Computed values

With DFT (r2SCAN), we obtain for the mercury bismuth phosphide HgBiP (R3m) (remark: doubtful: it relaxed to a cell whose proportions differ from the given one's by over 8%) an average volume per atom of 30.4 Å³ per atom.

Calculations on TiSSe (I212121) (ε_[010] = +2%, uniaxial) with DFT-PBEsol yield an effective mass of electrons of 1.37 m0.

Calculations on the vanadium copper germanide VCu2Ge (I4/mmm) (under uniaxial strain of +2% in the [110] direction, other dimensions fixed) with DFT-PBEsol yield a calculated band gap of 0.00 eV.

Calculations on Al5SiS4 (I4/m) (at a pressure of 8 GPa) with DFT (r2SCAN) yield an electronic density of states near the Fermi level (within about 0.2 eV) of 0.241 states/eV per atom.